Simulation summary

HISS gives the point defect Fe_i in beta-Si3N4 (spin state with total moment 3 μB for defect charge -1 and 2 μB for defect charge -2, metastable form of the defect at charge -1) (remark: this method missed its lab check) a transition level above valence band (-1/-2) of 5.25 eV and a transition level below conduction band (-1/-2) of 1.37 eV.
DFT (r2SCAN) predicts that the (Va_Al–Va_O) defect complex in theta-Al2O3 (C2/m) (lowest-energy configuration for each charge state) (remark: not checked against measurements) has a transition level above valence band (0/-1) of 0.89 eV, a pressure coefficient of the transition level's height above the valence band (0/-1) of 7 meV/GPa and a pressure coefficient of the transition level's depth below the conduction band (0/-1) of 38 meV/GPa.